| Formula | Symmetry | System | Functional | Remark | Result | experimental value |
|---|---|---|---|---|---|---|
| InPtZn | Imma | - | GGA-PBE | - | D(E) averaged from about 0.4 eV below to about 0.4 eV above E$_F$ 0.332 states/eV per atom | - |
| GaAl$_4$P$_3$As$_2$ | Cm | neutral vacant As site (next to 1 Al and 3 Ga), 30 atoms per supercell, pure elements as reference | vdW-DF-C09 | doubtful: it includes the strain energy of another functional's geometry | ΔE$_f$ 2.98 eV | - |
| LaScSb | I4/mmm | (100) surface, 6.7 Å film | GGA-PBEsol | - | mean nearest-neighbour distance 3.072 Å; slab thickness d between the centres of the outermost atoms 4.804 Å; shortest nearest-neighbor distance 2.980 Å | - |
| LiMn$_2$InTe$_4$ | I$\bar{4}$2m | neutral vacant Mn site, 32 atoms per supercell | HSEsol | - | calculated maximum bandgap in the neighbourhood of the Fermi energy 1.286 eV; total magnetization of the cell 3 μB; maximum atom-resolved spin moment 4.434 μB | - |
| FeB-type TiSi | Pnma | - | GGA-PBEsol | - | D(E) averaged from about 0.4 eV below to about 0.4 eV above E$_F$ 0.421 states/eV per atom | - |
| InGaZnO$_4$ | R3m | neutral vacant In site, 28 atoms per supercell | WC | - | total magnetization of the cell 3 μB; maximum atom-resolved spin moment 0.526 μB | - |
| BaSi2 | P6/mmm | (11-20) surface, 4.1 Å film | GGA-PBEsol | - | calculated band gap 0.00 eV | bulk BaSi2 (Pnma): band gap 1.3 eV |
| ZnSiAsSb | R3m | neutral Zn interstitial, 28 atoms per supercell | optB88-vdW | - | D(E) averaged from about 0.4 eV below to about 0.4 eV above E$_F$ 0.159 states/eV per atom | - |